ZrP2O6H2 [P-3m1], +0.8% biaxial strain in the (0001) plane | DFT (r2SCAN) | calculated energy band gap 4.8 eV
monoclinic V9Nb2 [C2/m], pressure: 6 GPa | SCAN | calculated energy band gap 0.0 eV
triclinic MgCdTe2 [P1], ordered Cm structure with 58% unlike-atom pairs | BEEF-vdW | calculated energy band gap 1.5 eV
tetragonal BaMg2LaFe [P4/mmm], biaxially strained by +2% in the (001) plane | hybrid DFT (HSE06) | calculated energy band gap 0.0 eV
tetragonal Sc4TaNbCo6 [I4/mmm] | PBEsol+SOC | calculated energy band gap 0.0 eV
C2H6Cu [P21/c] | HSE06+D3(BJ) | calculated energy band gap 0.0 eV
tetragonal ZrPt2Si3 [I4/mmm] | optPBE-vdW | calculated energy band gap 0.0 eV
orthorhombic C2N2S3 [Pnma], pressure: 4 GPa | HSE12s | calculated energy band gap 3.5 eV
monoclinic CsH3Cd2S2O10 [C2/m] | r2SCANh | calculated energy band gap 4.9 eV
orthorhombic Nb6Cr5Ni [Immm], under uniaxial strain of -3.6% in the [001] direction, other dimensions fixed | hybrid DFT (HSE06) | calculated energy band gap 0.0 eV
rhombohedral LaCuF6 [R-3m] | MS-PBEl | calculated energy band gap 1.3 eV
rhombohedral In2Ga3P4Sb [R3m] | PBEsol+D3 | calculated energy band gap 0.0 eV
tetragonal SmMnGe [P4/nmm] | hybrid DFT (HSE06) | calculated energy band gap 0.0 eV
1T-hafnium disulphide, ε_[0001] = +2%, uniaxial | HSE06+D3 | calculated energy band gap 2.0 eV; vs measured: unstrained HfS2 (P-3m1): band gap = 2.0 eV (indirect)
NaAgI6 [P-1], +1.5% biaxial strain in the (001) plane, other dimensions held | DFT (r2SCAN) | calculated energy band gap 0.5 eV
MgLa2NiIn [P4/mmm], +4.5% shear strain between [110] and [001] | HSE12s | calculated energy band gap 0.0 eV
orthorhombic Ge2Te3 [Pnma] | r2SCAN+rVV10 | calculated energy band gap 0.0 eV
Co3PtNi4 [Cm] | HISS | calculated energy band gap 0.0 eV
tetragonal Ti8Cd [I4/mmm] | PBEsol+DMFT | calculated energy band gap 0.0 eV
rhombohedral InBN2 [R3m] | optB88-vdW | calculated energy band gap 0.8 eV
monoclinic Y3ScGeBiS2 [Pm] | HSE03 | calculated energy band gap 0.0 eV
cubic RbK2P [Fm-3m] | hybrid DFT (HSE06) | calculated energy band gap 1.7 eV
hexagonal WMo3S2Se6 [P-6m2] | DFT (LDA) | calculated energy band gap 0.4 eV
tetragonal HfNi2As2 [I4/mmm] | HLE17 | calculated energy band gap 0.0 eV